PBE predicts that TaNbO5 (Pm) has a volume of 14.1 Å³ per atom.
r²SCAN+rVV10 gives Y2FeAl3 (R-3m) a volume of 19.3 Å³ per atom.